Calculated properties

## orthorhombic NiCuGe<sub>2</sub> (nickel copper germanide) (space group Pnnm)
PET-OMat-S (machine-learned potential) results
ΔE<sub>f</sub>: -0.09 eV per atom

## hexagonal AgAsBr<sub>2</sub>Sn<sub>2</sub> (space group P-6m2)
PBEsol results
ΔE<sub>f</sub>: -0.31 eV per atom

## trigonal AlAsIn<sub>2</sub>Sb<sub>2</sub> (space group P3m1)
rSCAN results
remark: doubtful: it includes the strain energy of another functional's geometry
ΔE<sub>f</sub>: -0.30 eV per atom

## hexagonal AsBrTa (space group P-6m2)
PBE+D3(BJ) results
ΔE<sub>f</sub>: -0.29 eV per atom

## hexagonal FMg<sub>2</sub>MoP<sub>2</sub> (space group P-6m2)
PET-MAD-S 1.6 (machine-learned potential) results
ΔE<sub>f</sub>: -1.16 eV per atom

## orthorhombic In<sub>4</sub>STe<sub>3</sub> (space group Cmmm)
PBE results
ΔE<sub>f</sub>: -0.31 eV per atom

## MgAgAs-type GePtTi
PET-OMat-S+D3(BJ) (machine-learned potential) results
ΔE<sub>f</sub>: -0.85 eV per atom

## trigonal ScInGa<sub>2</sub>O<sub>6</sub> (scandium indium gallium oxide) (space group P3m1)
PBE results
remark: doubtful: it includes the strain energy of another functional's geometry
ΔE<sub>f</sub>: -2.06 eV per atom

## orthorhombic Mo<sub>3</sub>WS<sub>8</sub> (molybdenum tungsten sulfide) (space group Imm2)
LDA results
ΔE<sub>f</sub>: -1.17 eV per atom

## monoclinic HfZr<sub>3</sub>S<sub>8</sub> (hafnium zirconium sulfide) (space group C2/c)
PBEsol results
ΔE<sub>f</sub>: -1.51 eV per atom

## rock-salt HfN (space group Fm-3m)
PBE results
ΔE<sub>f</sub>: -1.68 eV per atom
experiment: formation enthalpy -88.2 kcal/mol (B1, 298 K)

## trigonal La<sub>5</sub>AlO<sub>9</sub> (lanthanum aluminum oxide) (space group P3m1)
PBE results
ΔE<sub>f</sub>: -3.16 eV per atom